Computed values

1. Pd20Te7 (R-3), Bi substituting for Pd (site 3 of 4), 1 in 20: r2SCAN electronic density of states near the Fermi level (within about 0.4 eV) 0.446 states/eV per atom
2. FeHf₄Pt (No. 124), Al_Fe, 1 in 4: HSE06 electronic density of states near the Fermi level (within about 0.4 eV) 0.728 states/eV per atom
3. Al₂Ba₃O₉Ti (No. 164): MS2 (remark: doubtful: the average over energy may be far from the value at the Fermi level itself, and can even change the other way) electronic density of states near the Fermi level (within about 0.4 eV) 0.707 states/eV per atom
4. Pt₃Ti₂Zn₂ (No. 166), Al_Zn, 1 in 8: mBEEF electronic density of states near the Fermi level (within about 0.4 eV) 0.516 states/eV per atom